At the r2SCAN on r2SCAN+rVV10 geometries level, a surface Ru atom (bonded to 9 Ru, and to Br of the adsorbate; level with the adsorbate-free surface's top heavy atom; one of 4 alike) beside intact adsorbed HfBr4 on clean Ru(0001) (adsorption density 0.99 nm⁻²) shows a Bader atomic charge q(Ru) in the electronic ground state of 0.02 e, a Q_Bader of Ru (final state, incl. core-hole charge) of -0.25 e and an initial-state Ru 3d5/2 CLS range over like atoms (max − min) of 0.06 eV.
At the DFT (r2SCAN) level, Ru diffusion via vacancies in VN (space group P-6m2) (V-site substitutional–vacancy pair, vacancy also on the V site) shows a Bader charge of Ru in the lowest-energy configuration of 0.92 e, a local magnetic moment on Ru in the most stable configuration of 0.04 μ_B, a relaxation volume in the lowest-energy state of 0.1 Å^3 and a minimum Ru-N distance in the ground state of 2.06 angstrom.
At the DFT (r2SCAN) level, Ru migration by the interstitial mechanism in MoC (space group P-6m2) shows a Bader charge of Ru in the lowest-energy configuration of -0.29 e, a local magnetic moment on Ru in the most stable configuration of 0.0 μ_B, a relaxation volume in the lowest-energy state of 18.3 Å^3, a minimum Ru-C distance in the ground state of 2.17 angstrom and a minimum Ru-Mo distance in the ground state of 2.32 angstrom.
According to r2SCAN on r2SCAN+rVV10 geometries, a surface Ru atom (bonded to 6 Al and 4 Ru, and to O of the adsorbate; 0.1 Å above the adsorbate-free surface's top heavy atom; one of 2 alike) beside reacted N2O (split into N2 (on Ru) and O (on Al and Ru)) on clean RuAl(110) surface (adsorption density 1.00 nm⁻²) (remark: other products may be lower) has a Bader atomic charge q(Ru) in the electronic ground state of -1.15 e and a Q_Bader of Ru (final state, incl. core-hole charge) of -1.10 e.
According to DFT (r2SCAN), Ru on N's site in MoN (space group Pnma) has a partial charge on ruthenium from Bader analysis of -0.61 e, a local magnetic moment on Ru of 0.0 μ_B, a relaxation volume ΔV_rel of 13.8 Å^3, a closest Ru-Mo contact of 2.29 angstrom and a closest Ru-N contact of 2.87 angstrom.
At the DFT (r2SCAN) level, an Ru atom dissolved interstitially in amorphous Zr2Al2O7 (charge state +2, averaged over cells) (remark: a learned potential made the glass) shows an atoms-in-molecules charge of Ru in the pre-migration state of 1.05 e, an initial-state total magnetic moment for migration of 0 μ_B, a nearest-neighbor distance of Ru in the initial state of migration of 2.04 angstrom and an elastic strain energy of the glass network at the start of migration of 1.98 eV.
According to r2SCAN+rVV10, one Ru atom on suspended single-layer 1H-WSe2 with a vacancy cluster of one W plus three nearest-neighbour Se atoms, cut from the top face (adsorption site on approach from below) has an atoms-in-molecules (AIM) charge on Ru of 0.01 e, a Hirshfeld-partitioned spin magnetization on Ru of 0.40 μ_B, a total magnetisation of 2 μ_B, a shortest ruthenium–selenium distance of 2.41 angstrom and a shortest ruthenium–tungsten distance of 2.84 angstrom.
According to r2SCAN on r2SCAN+rVV10 geometries, a Ru atom (in O4Ru; bonded to 4 O, and to Si of the surface) of reacted RuO4 (split into Ru (on Si) and 4 × O (on Si)) on Cl-covered Si(100)-p(2×1) with all dimers doubly occupied (one Cl per dimer Si) (adsorption density 0.85 nm⁻²) (remark: other products may be lower; less sure, as electrons probably drifted into a level that the hole pulls down) has a Q_Bader of Ru (final state, incl. core-hole charge) of 0.34 e and an increase in the adsorbate's Bader electron population with the core hole (an overestimate of the charge transfer) of 0.84.